hybrid DFT (HSE06) run on hexagonal La2O3, Ru_La, Δμi = 0 for all elements, relative to the elemental phases (remark: a hybrid suits this metal reservoir poorly; not checked against measurements) finished: midgap formation energy = 7.45 eV, most stable charge state with the Fermi level at midgap = 0.00 e, defect formation energy of the +3 charge state for EF at the valence band edge = 2.55 eV, defect formation energy of the +2 charge state for EF at the valence band edge = 3.36 eV, defect formation energy of the 0 charge state for EF at the valence band edge = 7.45 eV, defect formation energy of the -1 charge state for EF at the valence band edge = 10.52 eV
HSE06 on r2SCAN geometries run on amorphous Ga2O3, O atom (bonded to 3 Ga at 1.82 to 1.97 Å), defect-free, quenched sample 1 (remark: such values missed their lab check; a learned potential made the glass) finished: ¹⁷O C_Q = 5.46 MHz
DFT (r2SCAN) run on an O vacancy with 2 Y in place of 2 Hf beside it near the interface of amorphous HfO2 on amorphous InGaZnO4, 0.0 Å into the amorphous HfO2 from interface 1 (remark: one site in one model; one charge is only metastable; a nearby site is lower; a lower state of another sort isn't counted; includes a wider rearrangement of the stack; the same calculation in HSE06 missed its lab check) finished: trap energy ET − EV for the 0/-1 transition, with respect to the a-InGaZnO4 valence band = 3.70 eV, trap energy ET − EV for the 0/-2 transition, with respect to the a-InGaZnO4 valence band = 2.73 eV
r2SCAN+rVV10 run on a free-standing (111) film of 3 cation layers cut from polar orthorhombic (Pca21) Hf0.5Zr0.5O2, polar axis c, Hf and Zr in alternate planes, with 4 H2O taken up on each face and 1 × (H⁺ taken off on the positive face and H⁺ added on the negative face) per 45 Å² cell (remark: not checked against measurements) finished: polar displacement at the film center normalized to the bulk value (along the bulk polar direction) = 102 %, abs. IP polar displacement, cations vs. anions, film center = 0.232 Å, out-of-plane cation displacement relative to the anions at the slab centre (towards the positive face) = 0.180 Å
DD-r2SCAN run on wurtzite GaN (P63mc), W on Ga's site, net spin 1 μB at charge +2 and 2 μB at charge +1 finished: (2+/+) double donor level above the valence band = 2.03 eV, (2+/+) double donor level below the conduction band = 1.66 eV
RPBE on r2SCAN geometries run on TaSi2 (P6222), Cu_i (remark: not checked against measurements) finished: heat of solution of Cu from bulk copper = 2.60 eV
DFT (r2SCAN) run on amorphous oxide with a metal composition of In:Ga:Zn = 1:3:2, O atom (bonded to 1 In, 1 Ga and 1 Zn; 2.87 Å from the defect) at interstitial H (charge +1; as a hydroxyl; nearest metals Ga at 2.5 Å, Ga at 2.6 Å, In at 2.9 Å, In at 3.3 Å and Zn at 3.5 Å) (remark: not checked against measurements; a learned potential made the glass; without the cell's charged background, about 0.2 eV higher per unit of positive charge; with the core hole its sign may differ) finished: O 1s binding energy shift in the initial-state approximation, relative to the O mean in the pristine film = 0.21 eV, ΔEB(O 1s, initial state) with respect to the same site in the defect-free cell = 0.37 eV
DFT (r2SCAN) run on Ba-Nb co-doped m-ZrO2 (P21/c), 3.12 cat% Ba and 6.25 cat% Nb, zero stress, one Zr29Nb2BaO64 special quasirandom structure (SQS) finished: mean static relative permittivity at constant strain = 22.2, smallest principal value of εr^S (static) = 17.6, intermediate principal low-frequency dielectric constant at constant strain, ionic plus electronic = 23.7, maximum principal value of the clamped static dielectric tensor (constant strain) = 25.2
r2SCAN+rVV10 run on bridged organosilica glass (SiCOH) with 25% CH2 and 75% O bridges (simulated as Si32C16O48H32), reaction Si-O + H2 → Si-H + H-O of one molecule with one Si-O bond, single typical site, bond length 1.63 Å, target Si coordination: 4 O, leaving O coordination: 2 Si, bond angle at O: 144°, molecule alongside but not yet reacted (remark: the glass is a bond-switching model) finished: Bader charge on Si at the site of attack = 3.28 e, net atomic charge of the leaving O from Bader analysis = -1.64 e, Bader effective charge of the attacking H atom from the molecule = -0.02 e, Bader charge q(H) of the transferred atom = 0.02 e
r2SCAN+rVV10 run on methylated amorphous SiO2 (a model of SiOCH), with 2.8 Si-CH3 and 1.4 OH per nm², carrying the product of O-H* + MoO2Br2 → O-MoO2Br* + HBr, reaction MoO2Br* + H2 → MoHOBr(OH)*, 1.45 nm² cell (remark: one patch of a glass that a learned potential made; the slab may have a lower form) finished: net Bader charge of the reacting Mo atom at the TS = 2.51 e, net Bader charge of the reacting O atom at the TS = -0.92 e
transition-state theory on r2SCAN+rVV10 run on bare TiN(100), reaction Ru(EtCp)2 → C14H17Ru* + H* (by C-H scission, on the surface's metal atoms; Ru(EtCp)2 = bis(ethylcyclopentadienyl)ruthenium) at a full inhibitor layer of butanal (bound by butanal → C4H7O* + ½ H2; 5.6 per nm²), less one molecule per cell,, 1.78 nm² cell, gas at 10 Pa (remark: not checked against measurements; a higher saddle may lie on the way; an unconfirmed saddle; with estimated vibrations) finished: Arrhenius activation energy of the surface reaction starting from the adsorbed state at 250 °C = 2.07 eV, log10 of the prefactor of the reaction from the adsorbed state in s⁻¹ at 250 °C = 13.5, log10 of the forward rate constant from the adsorbed state (s⁻¹) at 250 °C = -6.4, log10 of the reaction probability at 250 °C = -19.8
PBE0-D3(BJ)/SMD//B3LYP-D4 with no outer waters and a literature proton hydration energy run on acid dissociation equilibrium C4H6O4 ⇌ H⁺ + C4H5O4⁻ in aqueous solution, ligand, in any protonation state: succinate (remark: the same calculation in ωB97M-V/SMD missed its lab check; the method's mean absolute error on like measurements is 3.8 log units) finished: −log₁₀ Ka (T = 25 °C) = 8.2
ωB97M-V//ωB97X-D3(BJ) run on gaseous AlMe(NHtBu), name: (tert-butylamido)(methyl)aluminium (remark: not checked against measurements) finished: ionization energy without geometry relaxation = 6.86 eV, adiabatic ionization energy (AIE) = 5.68 eV, electron affinity at the fixed neutral geometry = 0.68 eV, electron affinity E(optimized neutral) − E(optimized anion) = 1.06 eV, anion VDE = 1.30 eV
rev-vdW-DF2 on r2SCAN+rVV10 geometries run on amorphous phase of Si2N2O, reaction Si-O + HBr → Si-Br + H-O of one molecule with one Si-O bond, attack at Si bearing 3 O and 1 N, leaving O 2-fold coordinated by Si with a 120° bond angle, one 1.63 Å bond chosen for low TS and product energies (remark: barely checked against measurements; a learned potential made the glass; probably about 0.2 eV too low, to judge by coupled cluster on molecules; the attacked bond doesn't fully break) finished: ΔE‡ (relative to the separated gas molecule and glass) = 0.56 eV, activation energy relative to the molecule's lowest-energy state next to the bond = 0.26 eV
r2SCAN+rVV10//rev-vdW-DF2 run on reaction Ir(EtCp)(cod)* + O* → Ir(cyclo[C(CHCH3)CHCHCHCH])(cod)* + OH* on Ir(111), cod: 1,5-cyclooctadiene (remark: this method puts whole depositions too far uphill) finished: reaction energy with each species adsorbed separately = -3.06 eV
r2SCAN+rVV10//rev-vdW-DF2 run on SiF3N(CH3)2(ads) on Si-terminated WSi2(112), tetragonal phase (remark: the same calculation in rev-vdW-DF2 missed its lab check) finished: adsorption energy ΔE_ads (exothermic negative) = -1.01 eV, formation energy with respect to gaseous CH4, NH3, SiH4, HF and H2 = -3.66 eV
optB86b-vdW run on a 4-layer stack of WS2 in AbA BcB CbC BaB stacking, sites lettered from the bottom, anions in capitals (remark: not checked against measurements) finished: interplanar spacing across the van der Waals gap between layers 1 and 2 from the bottom = 3.066 Å, interplanar spacing across the van der Waals gap between layers 2 and 3 from the bottom = 3.072 Å, interplanar spacing across the van der Waals gap between layers 3 and 4 from the bottom = 3.067 Å
DFT (r2SCAN) run on amorphous ternary oxide containing indium and gallium in a mole ratio of 1 to 2, O atom (bonded to 2 In and 1 Ga; 2.90 Å from the defect) at an O vacancy (charge 0; the missing O was bonded to 4 In; nearest metals In at 1.9 Å, In at 2.1 Å, In at 2.2 Å, Ga at 3.3 Å and In at 3.6 Å) (remark: not checked against measurements; a learned potential made the glass; with the core hole its sign may differ) finished: O 1s binding energy shift in the initial-state approximation, relative to the O mean in the pristine film = -0.58 eV, ΔEB(O 1s, initial state) with respect to the same site in the defect-free cell = -0.05 eV
RPBE//r2SCAN+rVV10 run on fluorinated m-HfO2(-111) with 18.3 F/nm², etch step *HfF5 + *O + HF(g) + HF(g) → *HfF5-F + *O-H + HF(g) (HF splitting its H-F bond over HfF5 and O, with a second HF as the proton's relay), lateral cell area of 1.31 nm² (remark: not checked against measurements; other bonds change too; the product isn't quite the equation's; the surface is metastable, as it has a lower form) finished: ΔE (separated reactants → separated products) = 0.88 eV, ΔE from separated reactants to adsorbed products, prior to desorption = 0.86 eV, ΔE_des of the gaseous product = 0.02 eV
rev-vdW-DF2 run on elementary step cyclo[C(CCH)CHCH(O)CHCH]* → cyclo[C(CC)CHCH(O)CHCH]* + H* on the Ru(10-11) surface (remark: not checked against measurements) finished: reaction energy with each species adsorbed separately = -0.10 eV
ωB97M-V//ωB97X-D3(BJ) run on gaseous Fe(CO)4(OH2)⁺, doublet, cation of: aquatetracarbonyliron finished: electronic energy difference E(quartet) − E(doublet) = 0.45 eV
rev-vdW-DF2//r2SCAN+rVV10 run on Ni(111) slab, initially bare, with Cl surface coverage of 14.4 atoms per square nanometre, removal of one surface atom as Ni(g), lateral cell area of 0.62 nm² (remark: not checked against measurements; a rebuilt layer, which a real surface needn't reach; an upper bound; its electronic state is in doubt) finished: ΔE_removal at the most favorable site found, with any ligands drawn from the surface = 5.15 eV
rev-vdW-DF2//r2SCAN+rVV10 run on Cu2O(100) with 5.6 bridging OH/nm² (model of native copper oxide), reaction [C4H9S]* + Ru(EtCp)2 → EtCp* + [C4H9S]Ru(EtCp) (Ru(EtCp)2 = bis(ethylcyclopentadienyl)ruthenium) at a full inhibitor layer of butanethiol (bound by BuSH + OH* → C4H9S* + H2O; 5.6 per nm²), lateral cell area: 1.43 nm² (remark: not checked against measurements; a surface atom is drawn up, over an unknown barrier; an inhibitor lifts off the surface, over an unknown barrier; crowded by its periodic images; from a constrained structure, not a true saddle) finished: activation barrier from the adsorbed state = 6.15 eV
rev-vdW-DF2 run on the reaction Al(CH3CH(CH2)CH3)I* → Al(CH3CH(CH2)CH3)* + I* on Al-terminated γ-TiAl(110) finished: r(Al···I) of the scissile bond in the transition structure = 3.24 Å, modulus of the imaginary harmonic frequency of the transition structure on a rigid slab = 21 cm-1, Bader charge on the adsorbate in the transition state (net) = -0.69 e, change in forward activation energy on including zero-point energy = 0.00 eV
RPBE//rev-vdW-DF2 run on the reaction IrCp(CO)* → Ir(CO)* + (Cp)* on Si-terminated IrSi(011) (axes b < a < c) (remark: this method puts whole depositions too far uphill) finished: reaction energy with each species adsorbed separately = -0.45 eV
r2SCAN+rVV10 run on NiCp2 adsorbed on bare C54-TiSi2(001), molecular adsorption, coverage 0.64 nm⁻² (remark: not checked against measurements; partly dissociated, with a bond stretched by over 18%; the thin slab distorts; the surface is metastable, as it has a lower form; a bond of the surface opens) finished: adsorbate binding energy Eb (more negative = stronger binding) = -3.37 eV
hybrid DFT (HSE06) run on alpha-Al2O3 (R-3c), Si_Al, charge 0, spin 1/2, about C3 symmetry, nucleus: Si with 3 O at 1.73 Å, part of the defect and with the most spin (remark: this charge is never the stable one; the isotropic part lacks core polarization) finished: Fermi-contact hyperfine coupling a for silicon-29 = -2626 MHz, ²⁹Si anisotropic HFCC A_aniso (A∥ = A_iso + 2A_aniso) = -44.9 MHz
B2GP-PLYP-D3(BJ)//ωB97X-D3(BJ) run on HfF3(NH3)(g) dissociating to HfF3(g) and NH3(g) (remark: not checked against measurements) finished: BDE at 0 K = 0.92 eV
rev-vdW-DF2 run on surface step NbCl5* + SiI3* → NbCl4* + SiClI3* on the silicon-terminated (10-12) face of NbSi2 (remark: a lower path, on which other bonds change too, may exist; further bonds break past the saddle) finished: r(Nb···Cl) of the scissile bond in the transition structure = 3.12 Å, length of the forming Cl-Si bond in the transition state = 2.60 Å, modulus of the imaginary harmonic frequency of the transition structure on a rigid slab = 158 cm-1, Bader charge on the adsorbate in the transition state (net) = -1.44 e, change in forward activation energy on including zero-point energy = 0.00 eV
PBEsol ΔSCF on HSE06 geometries run on Si(001)–SiO2 interface model 2, Si atom (bonded to 2 O at 1.61 to 1.63 Å and 2 Si at 2.32 to 2.35 Å; 2.3 Å from the defect's centre; 1.3 Å into the Si from the interface) at a regular Si-Si bond with added H (charge 0; spin moment 1 μB; 1.8 Å into the Si from the interface) in a stack (remark: atoms' shifts narrowly missed their lab check; one small model of the interface; atoms move off their sites; the passivant doesn't stay bonded at the defect; the named bond stays whole, and another breaks; the frozen core made Si's shifts 12% too large in test molecules) finished: initial-state component of the Si 2p CLS vs. the same atom in the defect-free cell = -0.17 eV, final-state component of the Si 2p CLS vs. the same atom in the defect-free cell = 0.00 eV
ωB97M-V/C-PCM//B3LYP-D4 run on aqueous Ga(OH)2(H2O)-SbH2 + H3PO4 reaction (Ga–Sb cleavage, GaSb cluster model), with 3 extra explicit water molecules and 1 M etchant, route where the new group first attaches to the metal (remark: this method missed its lab check; includes the metal's uptake of water; the metal may hold too few waters) finished: Gibbs free energy of the reactant complex relative to the separated reactants at 25 °C = -25.5 kJ mol⁻¹, Gibbs free energy change at 25 °C from the separated reactants to transition state 1 (Ga-O bond-forming step) = 3.7 kJ mol⁻¹, G(first intermediate) − G(separated reactants) at 25 °C (intermediate with the bond intact and a new non-water group on the metal) = -35.6 kJ mol⁻¹, Gibbs energy ΔG at 25 °C of transition state 2 (2 hydrogen transfers) referenced to infinitely separated reactants = 64.4 kJ mol⁻¹, ΔG of the second intermediate vs. separated reactants (bond intact, new ligand other than H2O on the metal, 25 °C) = 32.1 kJ mol⁻¹, Gibbs energy ΔG of the Ga–Sb bond-breaking transition state TS3 at 25 °C referenced to infinitely separated reactants = 39.1 kJ mol⁻¹
RPBE ΔSCF on r2SCAN+rVV10 geometries run on bare Mo(110), O atom (in CH3O; bonded to C, and to 3 Mo of the surface) of reacted Si(nPr)(OMe)3 (split into C5H13O2Si (on Mo) and CH3O (on Mo)), coverage 0.65 per nm² (remark: its lab check passed, but had no case like this; other products may be lower) finished: O 1s XPS peak position on a Fermi-referenced binding-energy scale calibrated with one measured line = 532.10 eV